Computed values

PBEsol predicts that Pt2MnSc in I4/mmm has a C12 of 119.6 GPa, a C13 of 146.3 GPa, a C33 of 266.5 GPa, a C44 of 92.14 GPa, a largest local magnetic moment (spin contribution) of 3.817 μB and a νH of 0.309.